Q: What does r2SCAN give for an O atom (bonded to 2 In and 2 Ga at 1.87 to 2.47 Å) in a-In–Ga–Zn–O with cation ratio In:Ga:Zn = 2:3:1 (defect-free quenched configuration #8) (remark: such values missed their lab check; a learned potential made the glass)?
A: The C_Q(¹⁷O) is -3.81 MHz and the quadrupole asymmetry parameter η is 0.84.

Q: What does HSE06 on r2SCAN geometries give for an O atom (bonded to 1 In and 3 Zn; to 2 In and 2 Zn without the defect; 2.58 Å from the defect) at an O vacancy (charge +2; the missing O was bonded to 2 In and 2 Zn; nearest metals Zn at 2.3 Å, Zn at 2.3 Å, In at 2.7 Å, In at 3.0 Å and Zn at 3.0 Å) in amorphous indium zinc oxide with an atomic In:Zn ratio of 1:2 (remark: such values missed their lab check; a learned potential made the glass)?
A: The C_Q(¹⁷O) is 2.01 MHz.

Q: What does r2SCAN give for an O atom (bonded to 3 In and 1 Zn at 1.89 to 2.25 Å) in a-In–Ga–Zn–O with cation ratio In:Ga:Zn = 3:1:1 (defect-free quenched configuration #5) (remark: such values missed their lab check; a learned potential made the glass)?
A: The C_Q(¹⁷O) is 1.59 MHz and the quadrupole asymmetry parameter η is 0.26.

Task: estimate the r2SCAN result for an O atom (bonded to 3 Ga at 1.83 to 2.00 Å) in amorphous In-Ga oxide (In:Ga = 1:2) (defect-free, quenched sample 3) (remark: such values missed their lab check; a learned potential made the glass).
Answer: C_Q(¹⁷O) 5.60 MHz and quadrupole asymmetry parameter η 0.42